Crystal  System  Method  Remark  Impurity segregation energy at its preferred segregation site, relative to its preferred site in bulk aluminum (negative if bound) [eV]
Ti at the Σ5 (210)[001] symmetric tilt grain boundary in fcc Al  1.12 solute atoms per nm²  r2SCAN  this method missed its lab check  -0.19